[derived from displacements and Berry phases for the dielectric response (r²SCAN+U)] double perovskite Ba2NiWO6: lowest polar phonon frequency = 137 cm⁻¹
[derived from displacements and Berry phases for the dielectric response (r²SCAN+U)] Mn2TiO6 (Pnnm): lowest polar phonon frequency = 150 cm⁻¹
[derived from displacements and Berry phases for the dielectric response (r²SCAN+U+rVV10)] copper aluminum oxide (Cu2AlO3) (No. 59): lowest polar phonon frequency = 120 cm⁻¹
[derived from displacements and Berry phases for the dielectric response (r²SCAN+U)] monoclinic FeNbO4 (No. 13): lowest polar phonon frequency = 209 cm⁻¹
[derived from displacements and Berry phases for the dielectric response (r²SCAN+U)] manganese titanium oxide (Mn3TiO8) (No. 6): lowest polar phonon frequency = 146 cm⁻¹
[derived from displacements and Berry phases for the dielectric response (r²SCAN+U)] sodium copper titanium oxide (Na2CuTiO4) (No. 2): lowest polar phonon frequency = 142 cm⁻¹
[derived from displacements and Berry phases for the dielectric response (r²SCAN+U)] iron aluminum fluoride (FeAlF5) (No. 71): lowest polar phonon frequency = 137 cm⁻¹
[derived from displacements and Berry phases for the dielectric response (r²SCAN+U)] aluminum chromium vanadium oxide (AlCr2V3O12) (No. 12): lowest polar phonon frequency = 137 cm⁻¹
[derived from displacements and Berry phases for the dielectric response (r²SCAN+U)] barium strontium nickel oxide (Ba3SrNiO5) (No. 129): lowest polar phonon frequency = 34 cm⁻¹
[derived from displacements and Berry phases for the dielectric response (r²SCAN)] Na6Cu3Ti2GeO12 (No. 12): lowest polar phonon frequency = 133 cm⁻¹
[derived from displacements and Berry phases for the dielectric response (r²SCAN+U)] barium nickel oxide (Ba4NiO5) (No. 129): lowest polar phonon frequency = 31 cm⁻¹
[derived from displacements and Berry phases for the dielectric response (r²SCAN+U)] chromium titanium oxide (Cr2Ti2O7) (No. 2): lowest polar phonon frequency = 151 cm⁻¹
[derived from displacements and Berry phases for the dielectric response (r²SCAN+U)] MnTaNbO6 (P21212): lowest polar phonon frequency = 141 cm⁻¹
[derived from displacements and Berry phases for the dielectric response (r²SCAN)] manganese titanium oxide (MnTiO4) (No. 65): lowest polar phonon frequency = 123 cm⁻¹
[derived from displacements and Berry phases for the dielectric response (r²SCAN+rVV10)] beryllium vanadium fluoride (BeVF4) (No. 63): lowest polar phonon frequency = 142 cm⁻¹
[derived from displacements and Berry phases for the dielectric response (r²SCAN+U+rVV10)] lead copper oxide (PbCu2O3) (No. 59): lowest polar phonon frequency = 74 cm⁻¹
[derived from displacements and Berry phases for the dielectric response (r²SCAN+U)] Cu2MnTi2O8 (Pmn21): lowest polar phonon frequency = 108 cm⁻¹
[derived from displacements and Berry phases for the dielectric response (r²SCAN+U)] Mn2Ti3GeO12 (No. 65): lowest polar phonon frequency = 155 cm⁻¹
[derived from displacements and Berry phases for the dielectric response (r²SCAN+U)] cobalt tin niobium oxide (CoSnNb2O8) (No. 12): lowest polar phonon frequency = 69 cm⁻¹